formula, space group, theory, result
Hf1 Ru2 Ti1, P4/mmm, r2SCAN meta-GGA, mean Bader basin volume (Hf) 12.5 Å³; mean Bader basin volume (Ti) 9.4 Å³; mean Bader basin volume (Ru) 20.3 Å³
SrZrPt, P4/nmm, r2SCAN meta-GGA, mean Bader basin volume (Sr) 23.0 Å³; mean Bader basin volume (Zr) 17.0 Å³; mean Bader basin volume (Pt) 42.7 Å³
Ge3 Ir4 La2 Sn1, P-4m2, r2SCAN meta-GGA, mean Bader basin volume (La) 20.4 Å³; mean Bader basin volume (Ir) 22.6 Å³; mean Bader basin volume (Sn) 17.3 Å³; mean Bader basin volume (Ge) 15.1 Å³
AgNiSe3, C2/m, r2SCAN meta-GGA, mean Bader basin volume (Ag) 19.9 Å³; mean Bader basin volume (Ni) 11.3 Å³; mean Bader basin volume (Se) 23.4 Å³
Ag2 Fe1 O4, Fddd, r²SCAN+U, mean Bader basin volume (Ag) 15.3 Å³; mean Bader basin volume (Fe) 9.8 Å³; mean Bader basin volume (O) 13.0 Å³
Au1 Co2 Sc6, Immm, r2SCAN meta-GGA, mean Bader basin volume (Sc) 14.3 Å³; mean Bader basin volume (Co) 25.4 Å³; mean Bader basin volume (Au) 37.7 Å³
Na2 Pb3 S4, C2/m, r²SCAN+rVV10, mean Bader basin volume (Na) 10.3 Å³; mean Bader basin volume (Pb) 28.9 Å³; mean Bader basin volume (S) 34.2 Å³
Bi2ScGaO6, P21/c, r2SCAN meta-GGA, mean Bader basin volume (Bi) 16.8 Å³; mean Bader basin volume (Sc) 8.1 Å³; mean Bader basin volume (Ga) 7.0 Å³; mean Bader basin volume (O) 12.4 Å³
Ag4ZnF7, C2/m, r2SCAN meta-GGA, mean Bader basin volume (Ag) 16.9 Å³; mean Bader basin volume (Zn) 8.0 Å³; mean Bader basin volume (F) 12.1 Å³
Al4 Ni13 Y6, Im-3m, r2SCAN meta-GGA, mean Bader basin volume (Y) 14.5 Å³; mean Bader basin volume (Ni) 17.6 Å³; mean Bader basin volume (Al) 10.0 Å³
Al2 As2 Ca1 O7, R32, r2SCAN meta-GGA, mean Bader basin volume (Ca) 13.0 Å³; mean Bader basin volume (Al) 3.5 Å³; mean Bader basin volume (As) 18.1 Å³; mean Bader basin volume (O) 16.7 Å³
Rh1 Sr1 Zn3, P4/nmm, r2SCAN meta-GGA, mean Bader basin volume (Sr) 19.8 Å³; mean Bader basin volume (Rh) 24.6 Å³; mean Bader basin volume (Zn) 19.5 Å³
Ho3 Rh9 Si2 Sn3, P-62m, r2SCAN meta-GGA, mean Bader basin volume (Ho) 14.7 Å³; mean Bader basin volume (Rh) 18.7 Å³; mean Bader basin volume (Sn) 16.9 Å³; mean Bader basin volume (Si) 10.7 Å³
Ga2(TeO3)3·3H2O, R3c, r2SCAN meta-GGA, mean Bader basin volume (Ga) 6.9 Å³; mean Bader basin volume (H) 1.7 Å³; mean Bader basin volume (Te) 18.8 Å³; mean Bader basin volume (O) 14.6 Å³
beryllium phosphate, C2/c, r2SCAN meta-GGA, mean Bader basin volume (Be) 1.4 Å³; mean Bader basin volume (P) 2.7 Å³; mean Bader basin volume (O) 14.5 Å³
La4 Ni3 Rh1, Pmm2, r2SCAN meta-GGA, mean Bader basin volume (La) 23.6 Å³; mean Bader basin volume (Ni) 21.4 Å³; mean Bader basin volume (Rh) 25.2 Å³
In1 Mo4 S8, F-43m, r2SCAN meta-GGA, mean Bader basin volume (In) 17.7 Å³; mean Bader basin volume (Mo) 13.1 Å³; mean Bader basin volume (S) 21.9 Å³
Be2 F8 Hg1 Sr1, C2/m, r2SCAN meta-GGA, mean Bader basin volume (Sr) 17.3 Å³; mean Bader basin volume (Hg) 18.2 Å³; mean Bader basin volume (Be) 1.3 Å³; mean Bader basin volume (F) 15.1 Å³
Ca2 Pt1 Zn1, P4/mmm, r2SCAN meta-GGA, mean Bader basin volume (Ca) 13.8 Å³; mean Bader basin volume (Pt) 32.2 Å³; mean Bader basin volume (Zn) 29.9 Å³
Cs2 F6 Na1 Np1, Fm-3m, r²SCAN+U, mean Bader basin volume (Cs) 34.2 Å³; mean Bader basin volume (Na) 8.1 Å³; mean Bader basin volume (Np) 18.8 Å³; mean Bader basin volume (F) 16.8 Å³
C12H13NO3, P21, r²SCAN+rVV10, mean Bader basin volume (C) 9.1 Å³; mean Bader basin volume (H) 6.0 Å³; mean Bader basin volume (O) 17.1 Å³; mean Bader basin volume (N) 13.5 Å³
YSc2Te, Cmcm, r²SCAN+rVV10, mean Bader basin volume (Y) 21.6 Å³; mean Bader basin volume (Sc) 21.3 Å³; mean Bader basin volume (Te) 37.2 Å³
Ag1 In2 Sr1, R3m, r2SCAN meta-GGA, mean Bader basin volume (Sr) 22.7 Å³; mean Bader basin volume (Ag) 27.2 Å³; mean Bader basin volume (In) 32.6 Å³
Mo1 O6 Sr2 Ta1, I4/m, r²SCAN+U, mean Bader basin volume (Sr) 16.2 Å³; mean Bader basin volume (Ta) 8.8 Å³; mean Bader basin volume (Mo) 11.8 Å³; mean Bader basin volume (O) 13.1 Å³